r2SCAN+rVV10 predicts that Si-substituted wurtzite Al0.67Sc0.33N (cation-site fraction 6.25%) with compensating cation vacancies (cation-site fraction 2.08%) (stress-free, one quasi-random Al28Sc16Si3N48 cell) (remark: this method missed its lab check) has an electromechanical coupling kt² of 19.5 %.
HSE predicts that Ca and Ti co-doped wurtzite AlN (12.5% and 12.5% of cation sites, respectively) (stress-free, one quasi-random Al36Ca6Ti6N48 cell) (remark: the same calculation in r2SCAN+rVV10 missed its lab check) has an electromechanical coupling kt² of 9.2 %.
r²SCAN predicts that Mg and Zr co-doped wurtzite GaN (16.7% and 16.7% of cation sites, respectively) ((0001) film at 0% biaxial strain, one quasi-random Ga32Mg8Zr8N48 cell) (remark: not checked against measurements) has an electromechanical coupling kt² of 9.1 %.
r2SCAN+rVV10 predicts that w-Al0.75Sc0.25N:B with B at 2.08% of cation sites (stress-free, one quasi-random Al35Sc12BN48 cell) (remark: this method missed its lab check) has an electromechanical coupling kt² of 16.2 %.
HSE predicts that wurtzite GaN with Sc on 12.5% of the cation sites (stress-free, one quasi-random Ga42Sc6N48 cell) (remark: not checked against measurements) has an electromechanical coupling kt² of 3.3 %.
GGA-PBEsol predicts that Mg and Ti co-doped wurtzite GaN (16.7% and 16.7% of cation sites, respectively) ((0001) film at -2% biaxial strain, one quasi-random Ga32Mg8Ti8N48 cell) (remark: not checked against measurements) has an electromechanical coupling kt² of 1.4 %.
GGA-PBEsol predicts that w-GaN:Y with Y at 16.7% of cation sites ((0001) film at +1% biaxial strain, one quasi-random Ga40Y8N48 cell) (remark: not checked against measurements) has an electromechanical coupling kt² of 7.5 %.
r²SCAN predicts that Mg and Zr co-doped wurtzite AlN (12.5% and 12.5% of cation sites, respectively) (stress-free, one quasi-random Al36Mg6Zr6N48 cell) (remark: the same calculation in r2SCAN+rVV10 missed its lab check) has an electromechanical coupling kt² of 16.6 %.